First-principles data

DFT (LDA) gives SnTiHfS6 (space group Cm) an average volume per atom of 20.3 Å^3/atom.